orthorhombic LaNi2Ir3 in No. 38, (113) surface plane, without spin polarization; DFT-r2SCAN; γ_surf: 1.96 J/m²